At the vdW-DF-cx level, ZrICl [P-6m2] shows an E$_{f}$ of -1.3 eV per atom.
At the r2SCAN level, AgS$_{2}$ [Pnnm] shows an E$_{f}$ of -0.1 eV per atom.
According to r2SCAN, Cu$_{10}$KSe$_{2}$ [P4/mmm] has an E$_{f}$ of -0.2 eV per atom.
According to HSE06, AlIn$_{2}$NaF$_{6}$ [Fm$\bar{3}$m] has an E$_{f}$ of -2.7 eV per atom.
At the r2SCAN level, ThCr2Si2-type Ni$_{2}$PrAs$_{2}$ shows an E$_{f}$ of -0.9 eV per atom.
At the r2SCAN level, YAgS2 [R-3m] shows an E$_{f}$ of -1.5 eV per atom.
According to r2SCAN, RuNb$_{3}$ [Fm$\bar{3}$m] has an E$_{f}$ of -0.2 eV per atom.
According to r2SCAN+rVV10, PdSiS [Pca2$_{1}$] has an E$_{f}$ of -0.6 eV per atom.